Calculations on a barium zirconate (100)/indium phosphide (100) junction, coincidence cell 2 with r2SCAN+rVV10 yield a W_sep of 1.19 J/m^2, a shortest distance across the interface of 2.13 Å and an interfacial dipole energy of -0.562 eV.

Calculations on a VTc(100)/strontium stannate (010) junction with r2SCAN+rVV10 (remark: this method failed a lab check: work of separation) yield a W_sep of 3.61 J/m^2.

Calculations on a tantalum diantimonide (20-1)/zinc orthostannate (010) [spinel (110)] junction with r2SCAN+rVV10 (remark: this method failed a lab check: work of separation) yield a W_sep of 1.29 J/m^2.

With r2SCAN+rVV10, we obtain for Pnma NaMgF3(001) on R-3 ZnSnF6(01-12) a W_sep of 0.915 J/m^2, a shortest distance across the interface of 1.97 Å and an interfacial dipole energy of -1.38 eV.

With r2SCAN+rVV10, we obtain for an AuSn4(001)/antimony(0001) junction a W_sep of 0.524 J/m^2, a shortest distance across the interface of 2.96 Å and a work function difference (AuSn4 minus Sb) of 0.0464 eV.

Calculations on a sodium chloride (100)/zinc indium selenide (100) junction with r2SCAN+rVV10 yield a W_sep of 0.161 J/m^2, a shortest distance across the interface of 3.19 Å and an interfacial dipole energy of -0.106 eV.

Calculations on a palladium(111)/niobium diantimonide (10-1) junction with r2SCAN+rVV10 yield a W_sep of 2.57 J/m^2, a shortest distance across the interface of 2.46 Å and a work function difference (Pd minus NbSb2) of 0.483 eV.

With r2SCAN+rVV10, we obtain for a strontium sulfide (100)/titanium nickel tin (110) junction, coincidence cell 2 a W_sep of 0.809 J/m^2, a shortest distance across the interface of 2.42 Å and an interfacial dipole energy of -2.12 eV.

With r2SCAN+rVV10, we obtain for a TiTc(110)/tungsten disilicide (001) junction a W_sep of 4.97 J/m^2, a shortest distance across the interface of 2.32 Å and a work function difference (TiTc minus WSi2) of -0.0339 eV.

With r2SCAN+rVV10, we obtain for a potassium magnesium fluoride (100)/cubic cadmium sulfide (110) junction a W_sep of 0.447 J/m^2, a shortest distance across the interface of 2.42 Å and an interfacial dipole energy of -0.781 eV.

Calculations on a sodium chloride (100)/lithium orthoniobate (100) junction with r2SCAN+rVV10 yield a W_sep of 0.356 J/m^2, a shortest distance across the interface of 2.53 Å and an interfacial dipole energy of 0.316 eV.

With r2SCAN+rVV10, we obtain for a nickel arsenide (10-10)/sodium chloride (100) junction (remark: this method failed a lab check: work of separation) a W_sep of 0.260 J/m^2.

Calculations on a tellurium dioxide (101)/SrNiF6(11-20) junction with r2SCAN+rVV10 yield a W_sep of 0.329 J/m^2, a shortest distance across the interface of 2.39 Å and an interfacial dipole energy of -1.12 eV.

With r2SCAN+rVV10, we obtain for Rh(001) on ScPO4(100) (zircon structure) (remark: this method failed a lab check: a work of adhesion's change between two substrates) a W_sep of 0.920 J/m^2, a W_ad (capped at 2γ_metal) of 0.919 J/m^2 and a θ_c of 135 degrees.

Calculations on Fm-3m Ca(111) on P63/mmc La(0001), fit 2 with r2SCAN+rVV10 yield a W_sep of 1.41 J/m^2, a shortest distance across the interface of 3.91 Å and a work function difference (Ca minus La) of -0.0836 eV.

Calculations on a lithium selenide (111)/cubic hafnium oxide (111) junction with r2SCAN+rVV10 yield a W_sep of 0.440 J/m^2, a shortest distance across the interface of 1.91 Å and an interfacial dipole energy of -0.140 eV.

With r2SCAN+rVV10, we obtain for an AgCu2PS4(010)/tellurium(10-10) junction a W_sep of 0.337 J/m^2, a shortest distance across the interface of 2.56 Å and an interfacial dipole energy of 0.488 eV.

With r2SCAN+rVV10, we obtain for Fm-3m ScS(100) on Fd-3m Ge(100) (remark: this method failed a lab check: work of separation) a W_sep of 1.12 J/m^2.

Calculations on F-43m CuCl(110) on Ima2 Ca2Al2O5(010) with r2SCAN+rVV10 yield a W_sep of 1.08 J/m^2, a shortest distance across the interface of 1.85 Å and an interfacial dipole energy of 0.755 eV.

With r2SCAN+rVV10, we obtain for a dimolybdenum nitride (101)/cadmium fluoride (111) junction (remark: this method failed a lab check: work of separation) a W_sep of 1.73 J/m^2.

Calculations on F-43m SiC(110) on Pnma LaYO3(001) with r2SCAN+rVV10 yield a W_sep of 2.36 J/m^2, a shortest distance across the interface of 1.66 Å and an interfacial dipole energy of 2.29 eV.

With r2SCAN+rVV10, we obtain for a tungsten disilicide (001)/magnesium oxide (100) junction (remark: this method failed a lab check: work of separation) a W_sep of 0.769 J/m^2.

Calculations on a copper(111)/hexagonal gallium nitride (0001)A junction, coincidence cell 3 with r2SCAN+rVV10 (remark: this method failed a lab check: work of separation) yield a W_sep of 2.48 J/m^2.

Calculations on a Cu3Al(100)/AlGaAs2(100) [zincblende (110)] junction with r2SCAN+rVV10 (remark: this method failed a lab check: work of separation) yield a W_sep of 1.52 J/m^2.

With r2SCAN+rVV10, we obtain for the Hf-ended strontium hafnate (101) (orthorhombic perovskite type)–titanium nitride (001) interface (remark: this method failed a lab check: a work of adhesion's change between two substrates) a W_sep of 2.52 J/m^2 and a W_ad (capped at 2γ_metal) of 2.52 J/m^2.

With r2SCAN+rVV10, we obtain for a calcium hydride bromide (001)/lead sulfide (100) junction a W_sep of 0.250 J/m^2, a shortest distance across the interface of 3.56 Å and an interfacial dipole energy of 0.0636 eV.

Calculations on a potassium iodide (100)/scandium oxide (100) junction, coincidence cell 2 with r2SCAN+rVV10 yield a W_sep of 0.850 J/m^2, a shortest distance across the interface of 2.47 Å and an interfacial dipole energy of 0.872 eV.

Calculations on a silver(100)/Sr3Sn2O7(100) junction with r2SCAN+rVV10 (remark: this method failed a lab check: work of separation) yield a W_sep of 0.763 J/m^2.

With r2SCAN+rVV10, we obtain for a lanthanum indate (001)/barium stannate (110) junction, coincidence cell 2 a W_sep of 2.96 J/m^2, a shortest distance across the interface of 2.07 Å and an interfacial dipole energy of -0.314 eV.

Calculations on a ruthenium dioxide (110)/silver(100) junction with r2SCAN+rVV10 yield a W_sep of 1.51 J/m^2, a shortest distance across the interface of 2.06 Å and a work function difference (RuO2 minus Ag) of 1.22 eV.

With r2SCAN+rVV10, we obtain for an aluminum arsenide (110)/zinc hexafluorostannate (01-12) junction a W_sep of 0.930 J/m^2, a shortest distance across the interface of 1.75 Å and an interfacial dipole energy of -1.56 eV.

Calculations on a strontium fluoride (111)/cubic cadmium sulfide (111)A junction, coincidence cell 2 with r2SCAN+rVV10 yield a W_sep of 0.701 J/m^2, a shortest distance across the interface of 2.33 Å and an interfacial dipole energy of -0.221 eV.